DFT results

compound, space group, system, theory, electron work function [eV]
RuPt, P-6m2, "(11-20) surface, 8.2 Å film", GGA-PBEsol, 5.07
HfMoN₂, P-6m2, "(11-20) surface plane, 8.9 Å film", r²SCAN, 3.97
HfTiN, Pmn2₁, "(100) surface plane, 4.7 Å film", GGA-PBE, 3.47
HfWO₄, Pmn2₁, "(100) surface plane, 9.1 Å film", GGA-PBE, 2.86
MnP-type PdSi, Pnma, "(010) surface, 5.2 Å film", GGA-PBE, 4.48
CoNiSi₂, -, "(110) thin film, about 9 Å thick ({110} on the underlying tetragonal axes), with Au for the outermost Co", GGA-PBE, 4.77
TaMo₄, Fmmm, "(010) surface plane, 9.1 Å film", GGA-PBE, 4.57
PtCuGaAs, P3m1, "(11-20) surface plane, 7.6 Å film", GGA-PBEsol, 4.81
Pt₂GeSi, Pmma, "(100) surface plane, 5.0 Å film", r²SCAN, 4.81
ZrMoS₄, Pmma, "free-standing 2D crystal, 2 layers", LDA, 6.40
SrVN₂, P2₁/c, "(010) surface plane, 11.0 Å film", HSE, 3.31
NbMoN₂, P-6m2, "(11-20) surface plane, 8.9 Å film", GGA-PBE, 4.13
MgLiSn, F-43m, "(110) surface plane, 9.0 Å film", LDA, 3.72
TiVGe2Si2, F222, "(110) surface, 4.2 Å film", r²SCAN, 4.59
B20 CoGe, P213, "(001) surface, 9.3 Å film", r²SCAN, 4.52
ZrTiSi2, Pmn21, "(100) surface, 5.6 Å film", GGA-PBE, 3.87